Computed values

We ran harmonic transition-state theory on optB88-vdW//rev-vdW-DF2 on the reaction AlH(hfac)* → AlH* + hfac* on Al-terminated θ-CuAl2(001) (hfac: hexafluoroacetylacetonate) (remark: the same calculation in rev-vdW-DF2 missed its lab check on barriers; the barrier may be too low, as DFT didn't follow the whole path; DFT didn't follow the whole path) and found that its log10 of the forward rate constant in s⁻¹ (200 °C) is -0.3, its log10 of the forward rate constant in s⁻¹ (300 °C) is 2.1 and its log10 of the forward rate constant in s⁻¹ (400 °C) is 3.9.
When HN(CH3)2* → N(CH3)2* + H* on Al/Rh-terminated RhAl(110) is calculated with harmonic transition-state theory on RPBE//rev-vdW-DF2, the log10 of the forward rate constant in s⁻¹ (200 °C) is 3.7, the log10 of the forward rate constant in s⁻¹ (300 °C) is 5.3, the log10 of the forward rate constant in s⁻¹ (400 °C) is 6.5, the log10 of the backward rate constant in s⁻¹ (300 °C, per site at unit coverages) is 7.5 and the log10 of the reaction probability per collision from the gas (300 °C) is -9.1.
When the reaction CH3C(O)CC(CH2)O* → CH3C(O)CC(CH)O* + H* on Ir(211) is calculated with harmonic transition-state theory on r²SCAN+rVV10//rev-vdW-DF2 (remark: the same calculation in rev-vdW-DF2 missed its lab check on barriers), the log10 of the forward rate constant in s⁻¹ (200 °C) is 8.4, the log10 of the forward rate constant in s⁻¹ (300 °C) is 9.2, the log10 of the forward rate constant in s⁻¹ (400 °C) is 9.7 and the log10 of the backward rate constant in s⁻¹ (300 °C, per site at unit coverages) is 4.2.
When the reaction cyclo[C(CHC)CHCHCHCH]* → CHCHCHC(CH)CHC* on Ru(0001) precovered with 2.0 CN per nm² (periodic surface cell of 1.02 square nanometres) is calculated with harmonic transition-state theory on rev-vdW-DF2 (remark: this method missed its lab check on clean surfaces' barriers), the log10 of the forward rate constant in s⁻¹ (200 °C) is 2.9, the log10 of the forward rate constant in s⁻¹ (300 °C) is 4.6, the log10 of the forward rate constant in s⁻¹ (400 °C) is 5.9 and the log10 of the backward rate constant in s⁻¹ (300 °C) is 8.1.
We ran harmonic transition-state theory on r²SCAN+rVV10//rev-vdW-DF2 on the bond scission of adsorbed SiH(CH3)3 that gives Si(CH3)3* and H* on molybdenum (110) (remark: the same calculation in rev-vdW-DF2 missed its lab check on barriers; the path may rise further; it probably has a faster way to split; only an estimate, as no saddle converged) and found that its log10 of the forward rate constant in s⁻¹ (200 °C) is 10.0, its log10 of the forward rate constant in s⁻¹ (300 °C) is 10.2, its log10 of the forward rate constant in s⁻¹ (400 °C) is 10.4, its log10 of the backward rate constant in s⁻¹ (300 °C, per site at unit coverages) is -2.8 and its log10 of the reaction probability per collision from the gas (300 °C) is -0.9.
We ran harmonic transition-state theory on RPBE//rev-vdW-DF2 on the conversion of adsorbed H2O and adsorbed chlorine into adsorbed HCl and adsorbed OH on Rh(211) (remark: freeing the products takes more than this barrier; a reactant or product has no intact minimum) and found that its log10 of the forward rate constant in s⁻¹ (200 °C, per site at unit coverages) is -0.1, its log10 of the forward rate constant in s⁻¹ (300 °C, per site at unit coverages) is 2.0 and its log10 of the forward rate constant in s⁻¹ (400 °C, per site at unit coverages) is 3.4.
We ran harmonic transition-state theory on r²SCAN+rVV10//rev-vdW-DF2 on the reaction SiI2CH3* → CH3* + SiI2* on Si-terminated hexagonal MoSi2(10-11) (remark: the same calculation in rev-vdW-DF2 missed its lab check on barriers; the surface itself rearranges) and found that its log10 of the forward rate constant in s⁻¹ (200 °C) is -6.0, its log10 of the forward rate constant in s⁻¹ (300 °C) is -2.6, its log10 of the forward rate constant in s⁻¹ (400 °C) is -0.2 and its log10 of the backward rate constant in s⁻¹ (300 °C, per site at unit coverages) is -6.3.
When SiI2(a) → SiI(a) + I(a) on the Si-terminated (111) face of TiSi2, Strukturbericht C54 is calculated with harmonic transition-state theory on r²SCAN+rVV10//rev-vdW-DF2 (remark: the same calculation in rev-vdW-DF2 missed its lab check on barriers), the log10 of the forward rate constant in s⁻¹ (200 °C) is 7.8, the log10 of the forward rate constant in s⁻¹ (300 °C) is 8.7, the log10 of the forward rate constant in s⁻¹ (400 °C) is 9.3, the log10 of the backward rate constant in s⁻¹ (300 °C, per site at unit coverages) is 7.7 and the log10 of the reaction probability per collision from the gas (300 °C) is 0.0.
When NbBr4(ads) → NbBr3(ads) + Br(ads) on Si-terminated NbSi2(10-12) is calculated with harmonic transition-state theory on optB88-vdW//rev-vdW-DF2 (remark: the same calculation in rev-vdW-DF2 missed its lab check on barriers), the log10 of the forward rate constant in s⁻¹ (200 °C) is 11.1, the log10 of the forward rate constant in s⁻¹ (300 °C) is 11.3 and the log10 of the forward rate constant in s⁻¹ (400 °C) is 11.5.
We ran harmonic transition-state theory on RPBE//rev-vdW-DF2 on dissociation of adsorbed SiClN(CH3)2 into adsorbed SiN(CH3)2 and an adsorbed Cl atom on Si-terminated MnP-type RhSi(011) (axes b < a < c) (remark: no saddle, as the path falls straight to the products) and found that its log10 of the forward rate constant in s⁻¹ (200 °C) is 10.4, its log10 of the forward rate constant in s⁻¹ (300 °C) is 11.1, its log10 of the forward rate constant in s⁻¹ (400 °C) is 11.5 and its log10 of the backward rate constant in s⁻¹ (300 °C, per site at unit coverages) is 13.1.
When Al(C2H5)F* → Al(C2H5)* + F* on Al/Co-terminated CoAl(110) is calculated with harmonic transition-state theory on rev-vdW-DF2 (remark: this method missed its lab check on barriers), the log10 of the forward rate constant in s⁻¹ (200 °C) is 6.4, the log10 of the forward rate constant in s⁻¹ (300 °C) is 7.5, the log10 of the forward rate constant in s⁻¹ (400 °C) is 8.3 and the log10 of the backward rate constant in s⁻¹ (300 °C, per site at unit coverages) is 12.2.
When the reaction Al(CH3)2* → Al(CH3)* + CH3* on Al/Ni-terminated NiAl(110) precovered with 6.4 CH per nm² (periodic surface cell of 0.94 square nanometres) is calculated with harmonic transition-state theory on r²SCAN+rVV10//rev-vdW-DF2 (remark: the same calculation in rev-vdW-DF2 missed its lab check on clean surfaces' barriers; the layer has a lower arrangement that the search missed), the log10 of the forward rate constant in s⁻¹ (200 °C) is 6.3, the log10 of the forward rate constant in s⁻¹ (300 °C) is 7.3 and the log10 of the forward rate constant in s⁻¹ (400 °C) is 8.1.
When the reaction Ta(CH3NCH2)* → Ta* + CH3NCH2* on Al-terminated Al3Ta(110) is calculated with harmonic transition-state theory on RPBE//rev-vdW-DF2, the log10 of the forward rate constant in s⁻¹ (200 °C) is -1.5, the log10 of the forward rate constant in s⁻¹ (300 °C) is 1.2, the log10 of the forward rate constant in s⁻¹ (400 °C) is 3.1 and the log10 of the backward rate constant in s⁻¹ (300 °C, per site at unit coverages) is 11.7.
We ran harmonic transition-state theory on optB88-vdW//rev-vdW-DF2 on the elementary step *Al(CH3CH(CH3)O)(C2H5) → *Al(CH3CH(CH3)O) + *C2H5 on Al3Ti(110) (Al termination) (remark: the same calculation in rev-vdW-DF2 missed its lab check on barriers) and found that its log10 of the forward rate constant in s⁻¹ (200 °C) is 3.6, its log10 of the forward rate constant in s⁻¹ (300 °C) is 5.2, its log10 of the forward rate constant in s⁻¹ (400 °C) is 6.4 and its log10 of the backward rate constant in s⁻¹ (300 °C, per site at unit coverages) is 12.4.
We ran harmonic transition-state theory on r²SCAN+rVV10//rev-vdW-DF2 on the reaction Ta(N(CH3)2)2(NH)* → Ta(HN(CH3)2)(N(CH3)2)N* on N-terminated ε-TaN(10-11) (remark: the same calculation in rev-vdW-DF2 missed its lab check on barriers) and found that its log10 of the forward rate constant in s⁻¹ (200 °C) is -4.5, its log10 of the forward rate constant in s⁻¹ (300 °C) is -1.4, its log10 of the forward rate constant in s⁻¹ (400 °C) is 0.8 and its log10 of the backward rate constant in s⁻¹ (300 °C) is 4.7.
We ran harmonic transition-state theory on r²SCAN+rVV10//rev-vdW-DF2 on Ir(CO)3* → Ir(CO)2* + CO* on Al/Ir-terminated IrAl(110) (remark: the same calculation in rev-vdW-DF2 missed its lab check on barriers) and found that its log10 of the forward rate constant in s⁻¹ (200 °C) is 11.7, its log10 of the forward rate constant in s⁻¹ (300 °C) is 11.9, its log10 of the forward rate constant in s⁻¹ (400 °C) is 12.0 and its log10 of the backward rate constant in s⁻¹ (300 °C, per site at unit coverages) is 5.7.